DFT results

Task: estimate the DFT-LDA result for zinc-blende CdTe ([110] axis strained by +4.5%, remaining dimensions unchanged).
Answer: energy relative to the unstrained cell 13.88 meV/atom and uniaxial stress, positive in tension 2.847 GPa

Q: What does r2SCAN meta-GGA give for NbP2 in C2/m, monoclinic (biaxially strained by -0.5% in the (001) plane)?
A: The energy relative to the unstrained cell is 0.824 meV/atom and the mean in-plane stress, positive in tension is -1.626 GPa.

Q: What does PET-MAD-S 1.6 (machine-learned potential) give for YAu2Si2 in I4/mmm (+2.25% shear strain between [110] and [001])?
A: The energy relative to the unstrained cell is 0.975 meV/atom and the shear stress is 0.824 GPa.

Task: estimate the AM05 result for CuHfPdPt in I-4m2, tetragonal (biaxially strained by +1.6% in the (001) plane) (remark: doubtful).
Answer: energy relative to the unstrained cell 6.131 meV/atom

Q: What does r2SCAN meta-GGA give for Cs3F4Tl in R3m, rhombohedral (biaxially strained by -1% in the (0001) plane)?
A: The energy relative to the unstrained cell is 0.538 meV/atom and the mean in-plane stress, positive in tension is -0.328 GPa.

Task: estimate the DFT-LDA result for Br6IrLiRb2 in P-3m1, trigonal (biaxially strained by +2.4% in the (11-20) plane).
Answer: energy relative to the unstrained cell 2.885 meV/atom and mean in-plane stress, positive in tension 0.713 GPa

Task: estimate the rVV10 result for AtCl3 in Cmc21, orthorhombic (under +3.6% shear between [100] and [001]) (remark: doubtful: it relaxed to a cell whose proportions differ from the given one's by over 8%).
Answer: energy relative to the unstrained cell 0.572 meV/atom and shear stress 0.165 GPa

Q: What does SevenNet-0 (machine-learned potential) give for F6InNa2Tl in R3, rhombohedral (under +1.5% shear between [0001] and [11-20])?
A: The energy relative to the unstrained cell is 0.139 meV/atom and the shear stress is 0.175 GPa.

Q: What does PET-OMAD-S (machine-learned potential) give for Ca4PbTe5 in I4/mmm, tetragonal (under +3.6% shear between [100] and [001])?
A: The energy relative to the unstrained cell is 2.018 meV/atom and the shear stress is 0.564 GPa.

Q: What does SCAN+rVV10 give for BeMg3Te4 in Cm (-1.5% uniaxial strain along [010], other dimensions held)?
A: The energy relative to the unstrained cell is 1.450 meV/atom and the uniaxial stress, positive in tension is -1.017 GPa.

Q: What does PET-OMat-S (machine-learned potential) give for Cu3Au-type MnNi3 (uniaxial strain ∥ [110]: +1%)?
A: The energy relative to the unstrained cell is 0.802 meV/atom and the uniaxial stress, positive in tension is 2.255 GPa.

Q: What does GAM give for β-CSi (biaxially strained by +3% in the (111) plane)?
A: The energy relative to the unstrained cell is 31.12 meV/atom and the mean in-plane stress, positive in tension is 15.59 GPa.

Task: estimate the PET-MAD-S 1.6 (machine-learned potential) result for CdMgO3Zn in P3m1, trigonal (biaxially strained by -0.5% in the (0001) plane).
Answer: energy relative to the unstrained cell 0.393 meV/atom and mean in-plane stress, positive in tension -0.968 GPa

Task: estimate the PET-OMat-S+D3(BJ) (machine-learned potential) result for CsRbTe2 in Pmc21, orthorhombic (biaxially strained by +2% in the (001) plane).
Answer: energy relative to the unstrained cell 2.232 meV/atom and mean in-plane stress, positive in tension 0.402 GPa

Q: What does DFT (PBEsol) give for O6Pb2TiZr in Cm, monoclinic (-4.5% equibiaxial strain in (010), other strain components zero)?
A: The energy relative to the unstrained cell is 55.64 meV/atom and the mean in-plane stress, positive in tension is -16.40 GPa.

Q: What does DFT (PBEsol) give for ilmenite-type O3SnZn (biaxially strained by -1.5% in the (0001) plane)?
A: The energy relative to the unstrained cell is 5.752 meV/atom and the mean in-plane stress, positive in tension is -5.446 GPa.